First-principles data

| Crystal | Method | Remark | Electron barrier [eV] | Hole barrier [eV] |
|---|---|---|---|---|
| 1L-α-In2Se3 (octahedral In down) on a Ru(11-20) electrode | r2SCAN+rVV10 with HSE06 band edges | the sheet didn't stay whole; this method failed a lab check: a barrier's change between two contacts, against spectra | -0.125 | 1.663 |
| RhTe on diamond(111) | r2SCAN with HSE06 band edges | this method failed its lab check | 4.02 | 1.28 |
| Cr3Si on Si(110), with segregated Te | r2SCAN with HSE06 band edges | this method failed its lab check | 0.28 | 0.84 |
| Sb/InAs(100) contact | r2SCAN with HSE06 band edges | this method failed a lab check: a barrier's change between two contacts on one III–V crystal; this method failed a lab check: a barrier's change between two nitrides or other such compounds on Si or Ge | -0.51 | 0.76 |
| Mo3Al2C(100) (P4132)/RuGe(100) (P213) | r2SCAN+rVV10 with HSE06 band edges | this method failed a lab check: a barrier's change between two metals on one substrate | 0.34 | 0.21 |
| Co2FeAl(100) (Fm-3m)/InGaN2(100) (Pmc21) [wurtzite (11-20)] | r2SCAN+rVV10 with HSE06 band edges | this method failed a lab check: a barrier's change between two metals on one substrate | -0.17 | 1.76 |
| YPt2/ZnO(10-10) contact | r2SCAN with HSE06 band edges | this method failed its lab check | -0.19 | 2.69 |
| Th(111) (Fm-3m)/LaAlO3(0001) (R-3c) | r2SCAN+rVV10 with HSE06 band edges | this method failed a lab check: a barrier's change between two metals on one substrate | 0.66 | 4.58 |